Simulation summary

At the r2SCAN+SOC level, a substitutional Pb impurity at the Ge site in LaRh6Ge3As in P-6m2 (1 in every 9 substituted) shows a density of states within about 0.4 eV of the Fermi level of 0.391 states/eV per atom.
At the DFT-LDA level, Zr3Ta3NiGe2 in P-62m shows a density of states within about 0.4 eV of the Fermi level of 0.643 states/eV per atom.
According to r²SCAN, a substitutional Zr impurity at the Y site (site 2 of 2) in LaY4Cu5 in P4/mmm (1 in every 16 substituted) has a density of states within about 0.4 eV of the Fermi level of 0.692 states/eV per atom.
At the HSE level, a neutral La vacancy defect in La2ZnGe in Fm-3m (32-atom host supercell) (remark: doubtful: the average over energy may be far from the value at the Fermi level itself, and can even change the other way) shows a density of states within about 0.4 eV of the Fermi level of 0.519 states/eV per atom.
According to HISS, Sc4RuCu2Zn in R-3m has a density of states within about 0.4 eV of the Fermi level of 0.466 states/eV per atom.
According to BLYP, Sb substituting for Zr in AlB2-type ZrB2 in P6/mmm (1 in 8) has a density of states within about 0.4 eV of the Fermi level of 0.164 states/eV per atom.
According to HSE, Zr8In2C3N3 in P-3m1 has a density of states within about 0.4 eV of the Fermi level of 0.206 states/eV per atom.
At the GGA-PBEsol level, a neutral interstitial C atom in Ba6RhSb2 in P31m (27-atom host supercell) shows a density of states within about 0.4 eV of the Fermi level of 0.734 states/eV per atom.
According to rev-vdW-DF2, ordered Zr0.5Ti0.5Te2 in C2/m has a density of states within about 0.4 eV of the Fermi level of 0.455 states/eV per atom.
At the GGA-PBEsol level, a neutral interstitial C atom in NbIr2Rh in P4/mmm (32-atom host supercell) shows a density of states within about 0.4 eV of the Fermi level of 0.460 states/eV per atom.
According to GGA-PBEsol, Sr2CaYMg8Pt4 in Cm has a density of states within about 0.4 eV of the Fermi level of 0.537 states/eV per atom and an energy of mixing from SrCaMg4Pt2 and SrYMg4Pt2 in the Amm2 structure of 0.289 meV/atom.
According to rSCAN, BaMg7Al5 in Cm has a density of states within about 0.4 eV of the Fermi level of 0.381 states/eV per atom.
According to HSE06+D3(BJ), a substitutional La impurity at the Ta site (site 2 of 2) in 1T'-tantalum ditelluride in C2/m (dopant: La, 5.56%) (remark: doubtful: the cells may differ in a second way, such as a distortion that only some of them made, so their differences needn't come from the stated change) has a density of states within about 0.4 eV of the Fermi level of 0.284 states/eV per atom.
According to DFT-LDA, Ti5MnRh6 in P2/m has a density of states within about 0.4 eV of the Fermi level of 0.989 states/eV per atom, a spin polarisation near the Fermi level of -10.82 % and a largest spin moment on one atom of 3.482 μB.
At the HSE level, a neutral V vacancy (site 1 of 3) in TiV3In2C2 in P3m1 (32-atom cell) shows a density of states within about 0.4 eV of the Fermi level of 0.395 states/eV per atom.
According to HSE, a substitutional Ta impurity at the Nb site in ZrNb2P in Cmcm (1 in every 12 substituted) has a density of states within about 0.4 eV of the Fermi level of 0.342 states/eV per atom.
At the HISS level, CoNiAgAl3 in I4/mmm shows a density of states within about 0.4 eV of the Fermi level of 0.338 states/eV per atom and an energy of mixing from Co2AgAl3 and Ni2AgAl3 in the P4/mmm structure of 60.82 meV/atom.
According to HSE, a substitutional Pb impurity at the Sn site in Nb6MoSn in Pm-3 (1 in every 4 substituted) has a density of states within about 0.4 eV of the Fermi level of 0.552 states/eV per atom.
At the r2SCAN+SOC level, rock-salt InSe in Fm-3m shows a density of states within about 0.4 eV of the Fermi level of 0.422 states/eV per atom.
According to r²SCAN, a neutral interstitial C atom in TaRu3Si2 in P4/mmm (24-atom host supercell) has a density of states within about 0.4 eV of the Fermi level of 0.330 states/eV per atom.
At the r2SCAN+rVV10 level, Sc4NiCu2Ga in R-3m shows a density of states within about 0.4 eV of the Fermi level of 0.640 states/eV per atom.
At the HSE12s level, a substitutional Hf impurity at the La site in LaPtGe3 in I4mm (1 in every 5 substituted) shows a density of states within about 0.4 eV of the Fermi level of 0.246 states/eV per atom.
At the GGA-PBEsol level, Ni2B (dinickel boride) in I4/mcm shows a density of states within about 0.4 eV of the Fermi level of 0.648 states/eV per atom.
At the HISS level, C substituting for N in Ba2RuZnN in P4/mmm (1 in 6) shows a density of states within about 0.4 eV of the Fermi level of 0.481 states/eV per atom.
According to r²SCAN, a substitutional Hf impurity at the Y site (8-fold site) in Y5Ge3 in P63/mcm (1 in every 20 substituted) has a density of states within about 0.4 eV of the Fermi level of 0.567 states/eV per atom.
According to HSE, AuCu5Sn3Bi3 in P3m1 has a density of states within about 0.4 eV of the Fermi level of 0.346 states/eV per atom.
At the GGA-PBEsol level, BaCu2Ga5 in Immm shows a density of states within about 0.4 eV of the Fermi level of 0.319 states/eV per atom.
According to GFN1-xTB (tight binding), Sb substituting for Nb in 2H-NbS2 in P63/mmc (1 in 8) (remark: doubtful: it relaxed to a cell whose proportions differ from the given one's by over 8%) has a density of states within about 0.4 eV of the Fermi level of 0.880 states/eV per atom.
According to LAK, IrGe2 in Fm-3m has a density of states within about 0.4 eV of the Fermi level of 0.404 states/eV per atom.
At the mBEEF level, a substitutional Te impurity at the B site in hexagonal vanadium diboride (dopant: Te, 6.25%) shows a density of states within about 0.4 eV of the Fermi level of 0.555 states/eV per atom.
At the r²SCAN level, a substitutional Pt impurity at the Au site in CrPd2Au in P4/mmm (1 in every 8 substituted) shows a density of states within about 0.4 eV of the Fermi level of 0.922 states/eV per atom, a spin polarisation near the Fermi level of 54.71 %, a net spin moment of the cell of 28.38 μB and a largest spin moment on one atom of 3.608 μB.
According to GGA-PBEsol, TiPo in P63/mmc has a density of states within about 0.4 eV of the Fermi level of 0.856 states/eV per atom.